Simulation summary

## PtTeSe4 (space group C2/m)
r²SCAN+rVV10 results
energy of formation: -0.16 eV per atom

## WNi4Al3 (space group I4/mmm), +2% uniaxial strain along [001]
DFT-r2SCAN results
lattice constant a: 4.149 Å
lattice constant c: 11.48 Å
density: 8.390 g/cm³
mean distance to the nearest neighbour: 2.511 Å
shortest distance from Al to its first shell of neighbours: 2.501 Å
longest distance from Al to its first shell of neighbours: 2.934 Å

## CuF$_{6}$Pb (space group P$\bar{3}$)
DFT-r2SCAN results
energy of formation: -1.94 eV per atom

## O$_{2}$SnV (space group R$\bar{3}$m)
PBEsol+DMFT results
largest lasting moment of a d shell in the paramagnet: 1.939 μB
largest instantaneous moment of a d shell: 2.159 μB

## Cu$_{3}$NiRu$_{2}$W$_{2}$ (space group Cmmm)
DFT-HSE06 results
computed band gap: 0.00 eV

## SrHfS$_{3}$ (strontium hafnium sulfide) (space group I4/mcm)
DFT-PBEsol results
remark: doubtful
mean electronic relative permittivity: 9.296
long-wavelength refractive index (mean over directions): 3.049

## Co4Pd5PtNi2 (space group P1), P1 order with 25% unlike pairs
r²SCAN+rVV10 results
remark: doubtful: it includes the strain energy of another functional's geometry
energy relative to the P1 order with 40% unlike pairs: -10.36 meV/atom

## Au$_{2}$CuIn$_{4}$ (space group R$\bar{3}$m)
r²SCAN+rVV10 results
computed band gap: 0.00 eV

## ordered Hg$_{0.75}$Zn$_{0.25}$Te (space group Amm2)
Stillinger-Weber (force field) results
bulk modulus: 45 GPa

## Cd$_{5}$Se$_{7}$Zn$_{2}$ (space group R3m)
DFT-PBEsol results
mean electron mass: 0.06 electron masses

## As$_{6}$Cu$_{4}$N$_{12}$O (space group I$\bar{4}$3m)
DFT-r2SCAN results
net moment: 0.17 μB per atom

## CdCu$_{2}$SnTe$_{4}$ (space group Pmm2)
PET-MAD-S 1.6 (machine-learned potential) results
lowest optical phonon at the zone centre (negative if imaginary): 38.33 cm⁻¹

## Ag$_{2}$Cs$_{3}$KP$_{2}$ (space group Pm)
DFT-HSE06 results
computed smallest direct gap: 1.591 eV
hole mass (harmonic mean over directions): 1.615 m_e
shear modulus (Hill average): 6.58 GPa
Young's modulus (Hill average): 17.62 GPa
Poisson's ratio (Hill average): 0.339
longitudinal speed of sound in a polycrystal: 2.490 km/s

## TiSi3C4 (space group Amm2)
DFT-PBEsol results
remark: doubtful
mean electron mass: 0.54 electron masses

## NiO$_{2}$Zn (space group R3m), parallel spins
rev-vdW-DF2+U results
net moment: 0.50 μB per atom

## HfN$_{4}$Ti$_{2}$Y (space group P2/m)
PET-OMat-S (machine-learned potential) results
lowest optical phonon at the zone centre (negative if imaginary): 110.3 cm⁻¹

## Cr4Zn2CAs (space group P-3m1)
DFT-r2SCAN results
remark: doubtful
shear modulus (Hill average): 47.39 GPa
Young's modulus (Hill average): 119.5 GPa
elastic constant C11: 141.8 GPa
elastic constant C12: 61.62 GPa
elastic constant C13: 51.02 GPa
elastic constant C33: 139.2 GPa

## La$_{2}$O$_{6}$PbZn (space group R$\bar{3}$)
DFT-PBEsol results
mean electron mass: 0.63 electron masses

## Al$_{5}$Ir$_{3}$Pt$_{2}$ (space group P4/mmm), -2% isotropic strain within the (001) plane
MACE-MPA-0 (machine-learned potential) results
volume: 13.9 Å³ per atom

## Ba$_{3}$Ni$_{4}$O$_{8}$Sr (space group Imm2), under uniaxial strain of +0.5% in the [001] direction
rigid-ion Morse (force field) results
remark: doubtful: it relaxed to a cell whose proportions differ from the given one's by over 8%
energy relative to the unstrained cell: 0.086 meV/atom
uniaxial stress, positive in tension: 0.328 GPa

## Pd2CrTe4 (space group C2/m), spins 90° spiral
DFT-HSE06 results
remark: doubtful
net moment: 0.00 μB per atom

## MgLaNi2As2 (space group P-3m1)
DFT-HSE06 results
density of states within about 0.2 eV of the Fermi level: 0.279 states/eV per atom

## AgCoTi$_{4}$ (space group P4/mmm)
mBEEF results
net moment: 0.10 μB per atom

## AsF$_{6}$Mo (space group R$\bar{3}$)
DFT-r2SCAN results
volume: 14.0 Å³ per atom

## As$_{2}$CsMg$_{3}$PZn (space group Pmm2)
DFT-PBEsol results
volume: 24.6 Å³ per atom

## Ge$_{2}$Li$_{2}$Te$_{3}$ (space group C2/m)
PET-MAD-S 1.6 (machine-learned potential) results
remark: without LO-TO splitting
top optical phonon: 344 cm⁻¹

## BiCa$_{2}$SbSeSr$_{2}$ (space group I4mm)
DFT-HSE06 results
volume: 35.4 Å³ per atom

## C$_{10}$H$_{12}$N$_{2}$O$_{8}$S$_{2}$ (space group P$\bar{1}$)
r²SCAN+D3(BJ) results
energy of formation: -0.46 eV per atom

## Ti3In (space group P4/mmm)
MACE-MPA-0 (machine-learned potential) results
remark: doubtful: it relaxed to a cell whose proportions differ from the given one's by over 8%
elastic constant C11: 90.07 GPa
elastic constant C12: 98.22 GPa
elastic constant C13: 79.21 GPa
elastic constant C33: 143.8 GPa
elastic constant C44: 61.14 GPa

## AuBa$_{4}$Bi$_{2}$Cu (space group P4/mmm)
rSCAN results
energy of formation: -0.80 eV per atom

## CoPdZnO4 (space group Imma)
optB88-vdW results
density of states within about 0.4 eV of the Fermi level: 0.391 states/eV per atom

## Ba$_{8}$Cu$_{3}$Pd$_{3}$Zn$_{2}$ (space group P1)
DFT-PBEsol results
density of states within about 0.4 eV of the Fermi level: 0.708 states/eV per atom